When SiI<sub>3</sub>CH<sub>2</sub>CHCH<sub>2</sub>* dissociation to SiI<sub>2</sub>CH<sub>2</sub>CHCH<sub>2</sub>* + I* on Si-terminated IrSi(011) (cell axes ordered b < a < c) is calculated with harmonic transition-state theory on rev-vdW-DF2 (remark: this method missed its lab check on barriers), the log10 of the forward rate constant in s⁻¹ (200 °C) is 6.8, the log10 of the forward rate constant in s⁻¹ (300 °C) is 7.9, the log10 of the forward rate constant in s⁻¹ (400 °C) is 8.7, the log10 of the backward rate constant in s⁻¹ (300 °C, per site at unit coverages) is -8.3 and the log10 of the reaction probability per collision from the gas (300 °C) is 0.0.

When SiHF* → SiF* + H* on the Si-terminated C54-TiSi<sub>2</sub>(111) surface is calculated with harmonic transition-state theory on RPBE//rev-vdW-DF2 (remark: the surface itself rearranges), the log10 of the forward rate constant in s⁻¹ (200 °C) is 6.7, the log10 of the forward rate constant in s⁻¹ (300 °C) is 7.7, the log10 of the forward rate constant in s⁻¹ (400 °C) is 8.4 and the log10 of the backward rate constant in s⁻¹ (300 °C, per site at unit coverages) is 10.4.

We ran harmonic transition-state theory on r2SCAN+rVV10//rev-vdW-DF2 on MoO<sub>2</sub>(C<sub>2</sub>H<sub>5</sub>)Cl* dissociation to MoO<sub>2</sub>(C<sub>2</sub>H<sub>4</sub>)Cl* + H* at the (110) surface of molybdenum (remark: the same calculation in rev-vdW-DF2 missed its lab check on barriers) and found that its log10 of the forward rate constant in s⁻¹ (200 °C) is 6.2, its log10 of the forward rate constant in s⁻¹ (300 °C) is 7.3, its log10 of the forward rate constant in s⁻¹ (400 °C) is 8.2 and its log10 of the backward rate constant in s⁻¹ (300 °C, per site at unit coverages) is 0.3.

We ran harmonic transition-state theory on r2SCAN+rVV10//rev-vdW-DF2 on the reaction SiH2Cl* → SiHCl* + H* on Co/Si-terminated CoSi2(110) (remark: the same calculation in rev-vdW-DF2 missed its lab check on barriers) and found that its log10 of the forward rate constant in s⁻¹ (200 °C) is 11.8, its log10 of the forward rate constant in s⁻¹ (300 °C) is 12.1, its log10 of the forward rate constant in s⁻¹ (400 °C) is 12.3 and its log10 of the backward rate constant in s⁻¹ (300 °C, per site at unit coverages) is 11.8.

When the reaction NiO(dmap)* → NiO* + dmap* on Ni(111) (dmap: 1-dimethylamino-2-propoxide) is calculated with harmonic transition-state theory on optB88-vdW//rev-vdW-DF2 (remark: the same calculation in rev-vdW-DF2 missed its lab check on barriers; the saddle has no imaginary mode on a rigid slab; DFT didn't follow the whole path), the log10 of the forward rate constant in s⁻¹ (200 °C) is 0.3, the log10 of the forward rate constant in s⁻¹ (300 °C) is 2.4, the log10 of the forward rate constant in s⁻¹ (400 °C) is 3.9 and the log10 of the backward rate constant in s⁻¹ (300 °C, per site at unit coverages) is 8.3.

We ran harmonic transition-state theory on rev-vdW-DF2 on the surface reaction BH(ads) → B(ads) + H(ads) on Ir(111) (remark: this method missed its lab check on barriers) and found that its log10 of the forward rate constant in s⁻¹ (200 °C) is 9.1, its log10 of the forward rate constant in s⁻¹ (300 °C) is 9.8, its log10 of the forward rate constant in s⁻¹ (400 °C) is 10.3 and its log10 of the backward rate constant in s⁻¹ (300 °C, per site at unit coverages) is 11.6.

When the surface reaction BO(ads) → B(ads) + O(ads) on Ru(0001) is calculated with harmonic transition-state theory on RPBE//rev-vdW-DF2, the log10 of the forward rate constant in s⁻¹ (200 °C) is -9.2, the log10 of the forward rate constant in s⁻¹ (300 °C) is -5.5, the log10 of the forward rate constant in s⁻¹ (400 °C) is -2.8 and the log10 of the backward rate constant in s⁻¹ (300 °C, per site at unit coverages) is 0.7.

When the splitting of surface-bound Ni(CH<sub>3</sub>N(CH<sub>3</sub>)CH<sub>2</sub>CHN(CH<sub>3</sub>)CH<sub>3</sub>)Cl<sub>2</sub> into NiCl<sub>2</sub> and CH<sub>3</sub>N(CH<sub>3</sub>)CH<sub>2</sub>CHN(CH<sub>3</sub>)CH<sub>3</sub> adsorbates on the aluminum/nickel-terminated (110) face of NiAl is calculated with harmonic transition-state theory on RPBE//rev-vdW-DF2 (remark: the barrier may be far too high, as the path may not begin at the reactant's lowest pose), the log10 of the forward rate constant in s⁻¹ (200 °C) is 6.0, the log10 of the forward rate constant in s⁻¹ (300 °C) is 7.4, the log10 of the forward rate constant in s⁻¹ (400 °C) is 8.4 and the log10 of the backward rate constant in s⁻¹ (300 °C, per site at unit coverages) is 5.2.

We ran harmonic transition-state theory on rev-vdW-DF2 on *AlCl3I → *AlCl2I + *Cl on theta-CuAl2(001) (Al-terminated) (remark: this method missed its lab check on barriers) and found that its log10 of the forward rate constant in s⁻¹ (200 °C) is 10.6, its log10 of the forward rate constant in s⁻¹ (300 °C) is 11.0, its log10 of the forward rate constant in s⁻¹ (400 °C) is 11.3 and its log10 of the backward rate constant in s⁻¹ (300 °C, per site at unit coverages) is 9.3.

When the formation of CO<sub>2</sub>* and H* from COOH* on the Mo/N-terminated β-Mo<sub>2</sub>N(001) slab is calculated with harmonic transition-state theory on r2SCAN+rVV10//rev-vdW-DF2 (remark: the same calculation in rev-vdW-DF2 missed its lab check on barriers), the log10 of the forward rate constant in s⁻¹ (200 °C) is 4.4, the log10 of the forward rate constant in s⁻¹ (300 °C) is 5.8, the log10 of the forward rate constant in s⁻¹ (400 °C) is 6.8 and the log10 of the backward rate constant in s⁻¹ (300 °C, per site at unit coverages) is -2.6.

We ran harmonic transition-state theory on rev-vdW-DF2 on the elementary step CH<sub>3</sub>I* → CH<sub>3</sub>* + I* on the Si-terminated (210) surface of TiSi (cell with b < c < a) (remark: this method missed its lab check on barriers) and found that its log10 of the forward rate constant in s⁻¹ (200 °C) is 5.1, its log10 of the forward rate constant in s⁻¹ (300 °C) is 6.3, its log10 of the forward rate constant in s⁻¹ (400 °C) is 7.2, its log10 of the backward rate constant in s⁻¹ (300 °C, per site at unit coverages) is -1.0 and its log10 of the reaction probability per collision from the gas (300 °C) is -1.2.

When *CH2C(O)CCHCHC → *CHC(O)CCHCHC + *H over Rh(211) is calculated with harmonic transition-state theory on r2SCAN+rVV10//rev-vdW-DF2 (remark: the same calculation in rev-vdW-DF2 missed its lab check on barriers; the slab's lower magnetic state isn't used), the log10 of the forward rate constant in s⁻¹ (200 °C) is 6.6, the log10 of the forward rate constant in s⁻¹ (300 °C) is 7.7, the log10 of the forward rate constant in s⁻¹ (400 °C) is 8.6 and the log10 of the backward rate constant in s⁻¹ (300 °C, per site at unit coverages) is 5.4.